## 2H-tungsten disulphide, temperature: 300, mass of: W, mass: 96.0
Boltzmann equation in r²SCAN+rVV10, with W's mass set to 96 results
average lattice thermal conductivity at room temperature (BTE, r2SCAN) with the atomic mass of one element changed: 91.47 W m⁻¹ K⁻¹
maximum directional κL at room temperature from the r2SCAN phonon Boltzmann transport equation with one element's mass modified: 136.11 W m⁻¹ K⁻¹
lowest directional κL at room temperature (r2SCAN, phonon BTE, mass of one element altered): 2.19 W m⁻¹ K⁻¹
lattice thermal conductivity anisotropy κ_max/κ_min at room temperature with one element's mass changed (BTE, r2SCAN): 62.24
direction-averaged κL at room temperature without isotope scattering (r2SCAN phonon BTE, modified atomic mass for one element): 95.64 W m⁻¹ K⁻¹
average frequency-normalised phonon broadening at room temperature from Boltzmann transport in r2SCAN with a modified mass for one element: 0.20 %